InB2P3 (space group P-6m2, #187) | PET-OMAD-S (machine-learned potential) (remark: doubtful: it includes the strain energy of another functional's geometry) | formation enthalpy 0.24 eV/atom
HgPbSeTe (space group P3m1, #156) | GGA-PBE | formation enthalpy -0.22 eV/atom